Simulation summary

- Ti2GeSi3 [No. 25], (110) slab, 6.7 Å film: r2SCAN+D3(BJ)+SOC surface formation energy 1.8 J m⁻²
- chromium diarsenide (CrAs2) [No. 36], (110) slab, 8.8 Å film: rMS-RPBEl (remark: doubtful: it includes the strain energy of another functional's geometry) surface formation energy 0.9 J m⁻²
- W4Ni3 [No. 8], (010) slab, 4.0 Å film: hybrid DFT (HSE06) (remark: doubtful: it includes the strain energy of another functional's geometry) surface formation energy 2.7 J m⁻²
- zircon-type hafnium(IV) silicate, (110) slab, 4.6 Å film: DFT (PBEsol) surface formation energy 1.4 J m⁻²
- Fe2IrRh6 [No. 12], (001) slab, 12.9 Å film: DFT (LDA) (remark: doubtful: it includes the strain energy of another functional's geometry) surface formation energy 2.9 J m⁻²
- CsKPdH4 [No. 119], (100) slab, 9.1 Å film: hybrid DFT (HSE06) surface formation energy 0.1 J m⁻²
- BaAu2GeTe4 [No. 23], (010) slab, 7.9 Å film: r2SCAN+SOC (remark: doubtful: it includes the strain energy of another functional's geometry) surface formation energy 0.2 J m⁻²
- Mg3Ag2Ga9 [C2/m], (010) surface, 9.6 Å film: hybrid DFT (HSE06) (remark: doubtful: it includes the strain energy of another functional's geometry) surface formation energy 0.9 J m⁻²
- BaMg5Pt2 [Immm], (100) surface, 10.8 Å film: r2SCAN+SOC (remark: doubtful: it includes the strain energy of another functional's geometry) surface formation energy 0.9 J m⁻²
- L12 Ni3Fe, (311) slab, 6.3 Å film: DFT (LDA) (remark: doubtful: it includes the strain energy of another functional's geometry) surface formation energy 3.4 J m⁻²
- Zr3Zn2O [No. 213], (001) slab, 3.6 Å film: DFT (PBEsol) surface formation energy 2.0 J m⁻²
- magnesium orthogermanate (Mg2GeO4) [No. 55], (010) slab, 9.0 Å film: DFT (PBEsol) surface formation energy 1.3 J m⁻²